DFT results

baddeleyite-type HfO2, tantalum–yttrium defect pair (Ta_Hf–Y_Hf), charge +1, spin 1/2, about C1 symmetry, nucleus: Y with 7 O at 2.16 to 2.37 Å, part of the defect, 2.37 Å from the atom with the most spin | HSE06 hybrid DFT (remark: the isotropic part lacks core polarization) | principal ⁸⁹Y hyperfine value (smallest in size) 2.04 MHz | principal ⁸⁹Y hyperfine value (middle in size) 2.68 MHz | principal ⁸⁹Y hyperfine value (largest in size) 2.89 MHz